DFT results

Formula	Space group	Case	Theory	Remark	Result
CaMg2Au3	P4/mmm	-	rMS-RPBEl	-	DOS near E_F (about ±0.2 eV) 0.352 states/eV per atom
Nb4C2SeSTe2	Cm	+1% biaxial strain in the (100) plane	rVV10	doubtful	DOS near E_F (about ±0.2 eV) 0.205 states/eV per atom
Ca2Mg3Pd	R-3m	-	r2SCAN+SOC	doubtful	DOS near E_F (about ±0.2 eV) 0.525 states/eV per atom
Al3CaGe	Cm	-	mBEEF	-	DOS near E_F (about ±0.2 eV) 0.451 states/eV per atom
Co2MoTaTi2	Fmm2	-	HSE06	-	DOS near E_F (about ±0.2 eV) 0.715 states/eV per atom
Cu3Zn	P-6m2	-	rMS-RPBEl	-	DOS near E_F (about ±0.2 eV) 0.302 states/eV per atom; average v_F 9.790 10⁵ m/s
Ge3Pd3Ti2W	Amm2	-	HSE06	-	DOS near E_F (about ±0.2 eV) 0.469 states/eV per atom
Ga2NP	R3m	+2% uniaxial strain along [1-100], other dimensions held	WC	-	DOS near E_F (about ±0.2 eV) 0.076 states/eV per atom
P2Pt3	P-4m2	-	PBEsol	-	DOS near E_F (about ±0.2 eV) 0.654 states/eV per atom; direction-averaged ω_p 3.952 eV; intraband plasma energy for polarisation parallel to the basal plane 4.009 eV; c-axis Drude plasma frequency 3.835 eV; directionally averaged resistivity–mean free path product 14.27 10⁻¹⁶ Ω m²; resistivity–mean free path product in the basal plane 15.32 10⁻¹⁶ Ω m²
Ag2CuMg	Pmm2	-	PBEsol+SOC	-	DOS near E_F (about ±0.2 eV) 0.282 states/eV per atom; average v_F 10.37 10⁵ m/s
Cu2MgSc	P6_3/mmc	on the lattice of MgLaCu2	LDA	-	DOS near E_F (about ±0.2 eV) 0.809 states/eV per atom
CoZn3	I4/mmm	-	PBEsol	-	DOS near E_F (about ±0.2 eV) 0.548 states/eV per atom; average v_F 3.757 10⁵ m/s
HgZnGe2Bi4	I-4	-	PBEsol+D3(BJ)	-	DOS near E_F (about ±0.2 eV) 0.158 states/eV per atom
AgCdY2	P4/mmm	-1.2% biaxial strain in the (001) plane	PBEsol	-	DOS near E_F (about ±0.2 eV) 1.010 states/eV per atom; average v_F 2.813 10⁵ m/s; energy relative to the unstrained structure 1.795 meV per atom; mean in-plane stress (negative in compression) -0.596 GPa
V2RhC	R-3m	-	PBEsol	-	DOS near E_F (about ±0.2 eV) 0.775 states/eV per atom; average v_F 3.406 10⁵ m/s; Hill-averaged shear modulus G_H 121.8 GPa; Young's modulus (Voigt–Reuss–Hill average) 316.4 GPa; elastic modulus C11 473.4 GPa; elastic modulus C12 149.7 GPa
HfN4NbW2	P3m1	-	LDA	-	DOS near E_F (about ±0.2 eV) 0.457 states/eV per atom